orthorhombic Pd7Se4 (P2_12_12, no. 18) by r2SCAN => bulk modulus B_0 120 GPa
CsAgMoS4 (P4/n) by r2SCAN+rVV10 => cell volume per atom 27.5 Å³/atom
trigonal Fe7Sc4Si (P-3m1, no. 164) by r2SCAN => calculated bandgap energy 0.00 eV
CuSi2 (Fm-3m) by r2SCAN => volumetric mass density 4.50 g/cm3, energy relative to the most stable decomposition products 287 meV/atom, atomization energy per atom 4.16 eV/atom, N(E_F) 0.31 per eV per atom
tetragonal magnesium thiogallate (I-4, no. 82) by r2SCANh => calculated bandgap energy 4.03 eV
orthorhombic Hf2SiN4 (Pmma, no. 51) by r2SCAN => volumetric mass density 9.04 g/cm3, energy relative to the most stable decomposition products 46 meV/atom, atomization energy per atom 6.85 eV/atom, N(E_F) 0.09 per eV per atom
hexagonal Na7K2Sb3 (P6_3/mmc, no. 194) by HSEsol => E_f -0.51 eV/atom
Hf2Mn4Zn3C3 (C2/c) by r2SCAN => rigidity modulus 108 GPa, Young's modulus 247 GPa
tetragonal SnIn2MgP4 (I-42m, no. 121) by HSE06 => calculated bandgap energy 1.81 eV
tetragonal SrNaAs (P4/nmm, no. 129) by HSE06 => calculated min. direct gap 1.47 eV
willemite (zinc silicate) by HSE06 => net magnetization 0.00 μB/atom
tetragonal AlMn2O2F3 (P-4m2, no. 115) by r2SCAN+U => net magnetization 0.00 μB/atom
Th4CoPd14In (C2/m), double counting: fixed, bands: pbesol, kelvin: 600 by PBEsol+DMFT at 600 K with a fixed double counting, paramagnetic => paramagnetic DMFT band gap 0.0 eV, DMFT mass renormalization 1.78, DMFT electronic specific heat coefficient per formula unit 20.0 mJ/(mol K²), largest long-lived local moment along one axis in paramagnetic DMFT 0.70 μB, highest DMFT-calculated instantaneous local moment along the quantization axis 1.46 μB
Rb3CaY3Te7 (R3m) by r2SCAN+rVV10 => E_f -1.67 eV/atom
triclinic Cr5LiSi8O24 (P-1, no. 2) by r2SCAN+U+rVV10 => E_f -2.79 eV/atom
tetragonal CoCaN (P4_2/mmc, no. 131), double counting: fixed, bands: r2scan, kelvin: 600 by r2SCAN+DMFT at 600 K with a fixed double counting, paramagnetic => paramagnetic DMFT band gap 0.0 eV, largest long-lived local moment along one axis in paramagnetic DMFT 0.83 μB, highest DMFT-calculated instantaneous local moment along the quantization axis 1.57 μB